When the CoNiRu(010) surface in Imm2, No. 44 (7.1 Å thin film) is calculated with DFT-LDA, the N(E) within ~0.2 eV of E_F is 1.772 states/eV per atom.

We ran DFT (PBEsol) on the MnNiTe2(11-20) surface in R-3m, No. 166 (5.7 Å thin film) and found that its N(E) within ~0.2 eV of E_F is 0.515 states/eV per atom, its spin polarisation of the electronic states near the Fermi level is 11.87 % and its largest on-site spin moment is 3.979 μ_B.

When GeCu2O4 in I-42m, No. 121 is calculated with BLYP, the N(E) within ~0.2 eV of E_F is 0.477 states/eV per atom.

We ran r2SCAN meta-GGA on a sheet of 4H-NbSe2 in P-6m2 (2 layers) and found that its N(E) within ~0.2 eV of E_F is 0.840 states/eV per atom.

When a (001) film of AuGa (about 10 Å thick, with Sn for the outermost Ga) is calculated with DFT (PBE) (remark: doubtful), the N(E) within ~0.2 eV of E_F is 0.352 states/eV per atom.

We ran DFT-LDA on the D0a NbNi3(100) surface (6.4 Å thin film) and found that its N(E) within ~0.2 eV of E_F is 0.515 states/eV per atom.

We ran DFT (PBEsol) on the B1 indium nitride(001) surface (18.6 Å thin film) (remark: doubtful) and found that its N(E) within ~0.2 eV of E_F is 0.053 states/eV per atom.

When the WMoN(11-20) surface in R3m, No. 160 (5.7 Å thin film) is calculated with DFT-LDA, the N(E) within ~0.2 eV of E_F is 0.691 states/eV per atom.